Mg2IrSi2 (space group P4/mbm) by PET-OMAD-S (machine-learned potential) (remark: doubtful: the cell is unstable against strain in DFT) → elastic constant C11 136.3 GPa, elastic constant C12 262.8 GPa, elastic constant C13 30.36 GPa, elastic constant C33 156.9 GPa, elastic constant C44 25.72 GPa
gold niobium fluoride AuNbF6 (space group Fm-3m, no. 225) by DFT (LDA) (remark: doubtful: the cell is unstable against strain in DFT) → elastic constant C11 51.99 GPa, elastic constant C12 38.86 GPa, elastic constant C44 -4.10 GPa